Calculated properties

[DFT-r2SCAN] a-InGaZnO (In:Ga:Zn = 3:1:1), O atom (bonded to 3 In; 3.69 Å from the defect) at an O vacancy holding one H (charge -1; as H on metal; the missing O was bonded to 2 In and 2 Zn; nearest metals Zn at 1.7 Å, In at 1.9 Å, Zn at 2.2 Å, In at 2.4 Å and Zn at 3.3 Å) (remark: such values missed their lab check; a learned potential made the glass; it may ionize in a larger cell; metals trap two of the electrons, and in HSE06 such forms are almost never as stable as charge +1): C_Q(¹⁷O) = 5.06 MHz, η_Q = 0.15
[LAK on r2SCAN geometries] a-InGaZnO (In:Ga:Zn = 2:3:1), O atom (bonded to 4 In; 3.87 Å from the defect) at an O vacancy (charge 0; the missing O was bonded to 2 In, 1 Ga and 1 Zn; nearest metals Zn at 1.4 Å, In at 1.8 Å, In at 2.3 Å, Ga at 2.7 Å and Ga at 3.8 Å) (remark: such values missed their lab check; a learned potential made the glass; the sign means little, as η is near 1): C_Q(¹⁷O) = 2.66 MHz
[HSE06 on r2SCAN geometries] amorphous indium-zinc oxide (2:1 In:Zn), O atom (neighbours Zn at 2.04 Å (which has 4 O), In at 2.12 Å (5 O), In at 2.31 Å (5 O); 2.66 Å from the defect) at interstitial H (charge -1; as H on metal; nearest metals In at 1.9 Å, In at 2.0 Å, In at 2.2 Å, In at 3.0 Å and Zn at 3.3 Å) (remark: such values missed their lab check; a learned potential made the glass; usually not the lowest form at this charge; includes a lasting rearrangement of the glass): C_Q(¹⁷O) = -3.61 MHz, η_Q = 0.79
[DFT-r2SCAN] a-InGaZnO (In:Ga:Zn = 1:4:1), O atom (bonded to 2 Ga and 1 Zn at 1.85 to 1.92 Å), melt-quench model no. 4, without defects (remark: such values missed their lab check; a learned potential made the glass): C_Q(¹⁷O) = 4.92 MHz, η_Q = 0.30
[DFT-r2SCAN] amorphous In-Ga oxide (In:Ga = 1:5), O atom (bonded to 3 Ga; 3.03 Å from the defect) at an O vacancy (charge 0; the missing O was bonded to 1 In and 2 Ga; nearest metals Ga at 1.5 Å, Ga at 1.7 Å, In at 2.2 Å, Ga at 3.5 Å and Ga at 3.6 Å) (remark: such values missed their lab check; a learned potential made the glass): C_Q(¹⁷O) = 5.19 MHz, η_Q = 0.39
[LAK on r2SCAN geometries] amorphous indium-zinc oxide (1:5 In:Zn), O atom (bonded to 2 In and 2 Zn; 3.12 Å from the defect) at an O vacancy holding one H (charge -1; as H on metal; the missing O was bonded to 1 In and 3 Zn; nearest metals Zn at 1.8 Å, Zn at 2.0 Å, Zn at 2.2 Å, In at 2.7 Å and Zn at 3.0 Å) (remark: such values missed their lab check; a learned potential made the glass; it may ionize in a larger cell; metals trap two of the electrons, and in HSE06 such forms are almost never as stable as charge +1; includes a lasting rearrangement of the glass): C_Q(¹⁷O) = 2.30 MHz
[DFT-r2SCAN] amorphous indium-gallium oxide (3:1 In:Ga), O atom (bonded to 3 In and 1 Ga at 1.94 to 2.34 Å), melt-quench model no. 8, without defects (remark: such values missed their lab check; a learned potential made the glass): C_Q(¹⁷O) = 2.83 MHz, η_Q = 0.54
[LAK on r2SCAN geometries] amorphous In-Ga oxide (In:Ga = 2:1), O atom (bonded to 2 In and 2 Ga; 2.88 Å from the defect) at interstitial H (charge -1; as a hydroxyl; nearest metals Ga at 2.5 Å, In at 2.7 Å, In at 2.8 Å, In at 3.0 Å and In at 3.1 Å) (remark: such values missed their lab check; a learned potential made the glass; it may ionize in a larger cell; metals trap two of the electrons, and in HSE06 such forms are almost never as stable as charge +1; includes a lasting rearrangement of the glass): C_Q(¹⁷O) = 1.89 MHz
[HSE06 on r2SCAN geometries] amorphous indium-gallium oxide (1:2 In:Ga), O atom (bonded to 2 In and 1 Ga; 3.37 Å from the defect) at interstitial H (charge -1; as a hydroxyl; nearest metals Ga at 2.4 Å, Ga at 2.5 Å, Ga at 2.6 Å, Ga at 2.6 Å and In at 2.8 Å) (remark: such values missed their lab check; a learned potential made the glass; metals trap two of the electrons, and in HSE06 such forms are almost never as stable as charge +1; includes a lasting rearrangement of the glass): C_Q(¹⁷O) = 4.06 MHz
[DFT-r2SCAN] non-crystalline Ga2O3, O atom (bonded to 3 Ga; 3.89 Å from the defect) at interstitial H (charge +1; as a hydroxyl; nearest metals Ga at 2.4 Å, Ga at 2.5 Å, Ga at 2.5 Å, Ga at 2.6 Å and Ga at 3.0 Å) (remark: such values missed their lab check; a learned potential made the glass): C_Q(¹⁷O) = 7.12 MHz, η_Q = 0.18
[DFT-r2SCAN] a-InGaZnO (In:Ga:Zn = 2:1:3), O atom (bonded to 1 Ga and 3 Zn at 1.87 to 2.13 Å), melt-quench model no. 5, without defects (remark: such values missed their lab check; a learned potential made the glass): C_Q(¹⁷O) = -3.09 MHz, η_Q = 0.51
[DFT-r2SCAN] a-InGaZnO (In:Ga:Zn = 3:2:1), O atom (bonded to 3 In and 1 Zn; 2.95 Å from the defect) at an O vacancy holding one H (charge -1; as H on metal; the missing O was bonded to 2 In, 1 Ga and 1 Zn; nearest metals Ga at 1.6 Å, In at 2.1 Å, In at 2.2 Å, Zn at 2.9 Å and Zn at 3.0 Å) (remark: such values missed their lab check; a learned potential made the glass; it may ionize in a larger cell; metals trap two of the electrons, and in HSE06 such forms are almost never as stable as charge +1): C_Q(¹⁷O) = 2.62 MHz, η_Q = 0.72
[HSE06 on r2SCAN geometries] amorphous In-Ga-Zn oxide (In:Ga:Zn = 1:1:4), O atom (bonded to 1 In, 1 Ga and 2 Zn; 3.67 Å from the defect) at an O vacancy holding one H (charge +1; as H on metal; the missing O was bonded to 1 Ga and 2 Zn; nearest metals Ga at 1.8 Å, Zn at 2.1 Å, Zn at 2.8 Å, Zn at 3.2 Å and Zn at 3.3 Å) (remark: such values missed their lab check; a learned potential made the glass): C_Q(¹⁷O) = 3.07 MHz
[HSE06 on r2SCAN geometries] amorphous In-Zn oxide (In:Zn = 1:2), O atom (bonded to 1 In and 3 Zn; 2.69 Å from the defect) at interstitial H (charge -1; as a hydroxyl; nearest metals Zn at 2.4 Å, Zn at 2.4 Å, Zn at 2.4 Å, Zn at 2.4 Å and In at 2.5 Å) (remark: such values missed their lab check; a learned potential made the glass; it may ionize in a larger cell; metals trap two of the electrons, and in HSE06 such forms are almost never as stable as charge +1; the sign means little, as η is near 1): C_Q(¹⁷O) = -2.72 MHz
[DFT-r2SCAN] amorphous Ga-Zn oxide (Ga:Zn = 2:1), O atom (bonded to 3 Ga; 3.67 Å from the defect) at interstitial H (charge -1; as H on metal; nearest metals Ga at 1.6 Å, Zn at 1.8 Å, Ga at 3.0 Å, Ga at 3.1 Å and Ga at 3.2 Å) (remark: such values missed their lab check; a learned potential made the glass; usually not the lowest form at this charge; includes a lasting rearrangement of the glass): C_Q(¹⁷O) = 6.22 MHz, η_Q = 0.30
[DFT-r2SCAN] non-crystalline InGaZnO4, O atom (bonded to 1 Ga and 2 Zn; 2.86 Å from the defect) at an O vacancy with one H 4.0 Å away (charge -1; as H on metal; the missing O was bonded to 1 In, 1 Ga and 1 Zn; the metals nearest to the vacant site are Ga at 1.4 Å, In at 1.7 Å, Zn at 2.2 Å, Zn at 3.3 Å and In at 3.5 Å) (remark: such values missed their lab check; a learned potential made the glass; metals trap two of the electrons, and in HSE06 such forms are almost never as stable as charge +1): C_Q(¹⁷O) = 5.69 MHz, η_Q = 0.67
[DFT-r2SCAN] amorphous gallium-zinc oxide (1:5 Ga:Zn), O atom (bonded to 4 Zn at 1.93 to 2.15 Å) (the higher in coupling of 2 such), melt-quench model no. 5, without defects (remark: such values missed their lab check; a learned potential made the glass): C_Q(¹⁷O) = -2.89 MHz, η_Q = 0.41
[HSE06 on r2SCAN geometries] amorphous In-Ga-Zn oxide (In:Ga:Zn = 1:2:1), O atom (bonded to 2 Ga and 1 Zn; 2.85 Å from the defect) at interstitial H (charge -1; as H on metal; nearest metals Ga at 1.5 Å, Zn at 2.3 Å, Ga at 3.1 Å, Ga at 3.2 Å and Ga at 3.2 Å) (remark: such values missed their lab check; a learned potential made the glass; usually not the lowest form at this charge): C_Q(¹⁷O) = 5.34 MHz
[DFT-r2SCAN] amorphous In-Ga-Zn oxide (In:Ga:Zn = 1:3:2), O atom (bonded to 2 Ga and 1 Zn at 1.84 to 2.01 Å), defect-free, quenched sample 6 (remark: such values missed their lab check; a learned potential made the glass): C_Q(¹⁷O) = 5.54 MHz, η_Q = 0.43
[LAK on r2SCAN geometries] amorphous In-Zn oxide (In:Zn = 5:1), O atom (bonded to 3 In and 1 Zn; 3.88 Å from the defect) at an O vacancy with one H 4.1 Å away (charge +1; as H on metal; the missing O was bonded to 4 In; the metals nearest to the vacant site are In at 2.2 Å, In at 2.3 Å, In at 2.5 Å, In at 2.7 Å and Zn at 2.9 Å) (remark: such values missed their lab check; a learned potential made the glass; the sign means little, as η is near 1): C_Q(¹⁷O) = 2.33 MHz
[HSE06 on r2SCAN geometries] a-InGaZnO (In:Ga:Zn = 4:1:1), O atom (bonded to 4 In; 3.44 Å from the defect) at an O vacancy with one H 4.2 Å away (charge -1; as H on metal; the missing O was bonded to 1 In and 2 Ga; the metals nearest to the vacant site are Zn at 1.7 Å, In at 1.8 Å, In at 2.3 Å, In at 2.4 Å and Ga at 3.5 Å) (remark: such values missed their lab check; a learned potential made the glass; metals trap two of the electrons, and in HSE06 such forms are almost never as stable as charge +1): C_Q(¹⁷O) = 0.81 MHz
[LAK on r2SCAN geometries] amorphous indium-zinc oxide (1:3 In:Zn), O atom (bonded to 1 In and 3 Zn; 2.62 Å from the defect) at an O vacancy (charge 0; the missing O was bonded to 1 In and 3 Zn; nearest metals Zn at 1.8 Å, Zn at 1.9 Å, In at 2.2 Å, Zn at 2.8 Å and Zn at 3.4 Å) (remark: such values missed their lab check; a learned potential made the glass): C_Q(¹⁷O) = -1.60 MHz
[LAK on r2SCAN geometries] a-InGaZnO (In:Ga:Zn = 1:1:2), O atom (bonded to 1 In and 2 Ga; 2.93 Å from the defect) at an O vacancy (charge +2; the missing O was bonded to 1 Ga and 3 Zn; nearest metals Zn at 2.2 Å, Zn at 2.3 Å, Zn at 2.3 Å, Ga at 2.7 Å and Zn at 3.2 Å) (remark: such values missed their lab check; a learned potential made the glass): C_Q(¹⁷O) = 4.81 MHz
[DFT-r2SCAN] amorphous gallium-zinc oxide (1:2 Ga:Zn), O atom (bonded to 1 Ga and 3 Zn; 2.85 Å from the defect) at interstitial H (charge +1; as a hydroxyl; nearest metals Ga at 2.2 Å, Ga at 2.4 Å, Zn at 2.5 Å, Zn at 2.7 Å and Zn at 2.9 Å) (remark: such values missed their lab check; a learned potential made the glass; the sign means little, as η is near 1): C_Q(¹⁷O) = 1.80 MHz, η_Q = 0.99